First-principles data

When the (11-20) surface of CaSrKNF2 (P3m1) is calculated with r²SCAN, the specific surface energy is 0.84 J m⁻².
We ran r²SCAN on TaTi7Mn4Ni4O24 (R3) and found that its atomic volume is 10.5 Å3/atom.
When Nb4Sr3O12 (Im-3) is calculated with r²SCAN, the E_f is -3.12 eV per atom.
When V3Bi2K3O12 (C2/c) is calculated with derived from HSE06, and from the study of self-trapping (r2SCAN, with the carrier's self-interaction removed), with any spin-orbit correction, the computed bandgap with any SOC correction, minus the depth of the electron polaron level is 1.97 eV.
When Sc7Pb2N6 (P63/mmc) is calculated with r2SCAN+rVV10, the atomic volume is 14.1 Å3/atom.
When the (201) surface of Ta3TiSi2 (Cmmm) is calculated with r²SCAN, the work function Φ is 4.08 eV.
We ran r²SCAN on the (101) surface of ZnBaS2 (Pnma) and found that its ionization energy is 4.69 eV.
We ran r²SCAN on Pt2Dy2O7 (P21) and found that its shear modulus is 64 GPa and its Young's modulus (Y) is 172 GPa.
We ran HSE06+D3 on CdMgTe2 (I-42d) and found that its atomic volume is 32.8 Å3/atom.
We ran an optimally tuned hybrid (PBE-based, with a spin-orbit correction) on BiSr2BaI3 (P3121) and found that its computed difference between the minimum direct gap and the fundamental gap with the optimally tuned hybrid functional is 0.00 eV.
We ran B3LYP on Al15Cu16TlTe16S16 (P1) and found that its net magnetic moment μ is 0.00 μB/atom.
When Zn3Al4O9 (P-1) is calculated with HSE, the net magnetic moment μ is 0.00 μB/atom.
When the (001) surface of Nb2S (C2/m) is calculated with r2SCAN+D4, the specific surface energy is 1.05 J m⁻².
We ran the study of a defect in HSE06 (with r2SCAN+rVV10's lattice and size correction) on a Te vacancy in Bi2Sr5Te2 (R3) and found that its depth of the defect donor level from the conduction band edge (HSE06 hybrid functional) is 0.66 eV and its HSE06 depth of the defect's deepest level from the nearer band edge is 0.66 eV.
When Fe8Ga (C2/m) is calculated with r²SCAN, the atomic volume is 11.9 Å3/atom.
When TiZnCuO4 (P4122) is calculated with HSE, the E_f is -2.00 eV per atom.
When AlPbBaSbO6 (F-43m) is calculated with r²SCAN, the shear modulus is 98 GPa and the Young's modulus (Y) is 246 GPa.
We ran r2SCAN+U on V8Ni8Sr2Ba2O31F (P1) (remark: the magnetic order is undecided) and found that its maximum on-site magnetic moment is 1.68 μ_B, its magnetization is 0.06 T and its min(E_non-FM) − E_FM is -21 meV per magnetic atom.
When orthorhombic perovskite barium hafnium sulfide is calculated with r2SCAN+rVV10, the atomic volume is 24.4 Å3/atom.
When Mo4TlB4 (Immm) is calculated with r²SCAN, the net magnetic moment μ is 0.00 μB/atom.
When Co8Ge (Pmmn) is calculated with r²SCAN, the maximum on-site magnetic moment is 1.96 μ_B, the magnetization is 1.65 T, the magnitude of the spin polarisation of the Fermi-level density of states is 59 % and the min(E_non-FM) − E_FM is 23 meV per magnetic atom.
When the (130) surface of Rh2Pd2CsO8 (P42/m) is calculated with r²SCAN, the specific surface energy is 1.06 J m⁻².
We ran r²SCAN on the (11-1) surface of FeSiB (C2/m) and found that its work function Φ is 4.94 eV.
We ran band alignment (HSE06, as a correction to r2SCAN+rVV10) on the (010) surface of K2Bi2Ti3O10 (Aea2) (against: CdTe) and found that its HSE06 conduction band offset relative to CdTe for the most stable surface is 3.76 eV, its E_v(CdTe) − E_v (HSE06, lowest-energy facet) is -1.21 eV and its minimum band offset relative to CdTe (HSE06) is -1.21 eV.
We ran r2SCAN+rVV10 on corundum-type rhodium(III) oxide and found that its bulk elastic modulus is 259 GPa.
We ran HSE on GeSeCl2 (Pna21) and found that its net magnetic moment μ is 0.00 μB/atom.
When interstitial H in Mo3W3Ge2Si10 (P4mm) is calculated with r²SCAN, the binding energy of a single interstitial H atom is -0.80 eV, the volume change on inserting one H atom is 2.8 Å³ and the total magnetic moment of the cell with one extra H atom relative to the pristine cell is 0.00 μ_B.
We ran r²SCAN on SnNi2Sc5 (I4/mcm) and found that its density is 4.76 g/cm^3, its E_hull (compound itself excluded from the hull) is 31 meV/atom, its cohesive energy is 4.56 eV per atom and its density of states at the Fermi energy is 1.04 per eV per atom.
When the (001) surface of Hf2LuON3 (Cmcm) is calculated with r²SCAN, the specific surface energy is 1.44 J m⁻².
When Ca15AgGe16N32 (I-4) is calculated with r²SCAN, the net magnetic moment μ is 0.00 μB/atom.
When the (001) surface of Ga8Al7BiAs16 (I-42m) is calculated with r²SCAN, the specific surface energy is 0.76 J m⁻².
When Ni2KO4 (P21/m) is calculated with r2SCAN+U, the Gibbs free energy of OH adsorption is 1.60 eV.